Computed values

Tb$_{5}$Ni$_{2}$In intermetallic (space group P2$_{1}$2$_{1}$2$_{1}$) | r2SCAN | atomic volume 25 Å3/atom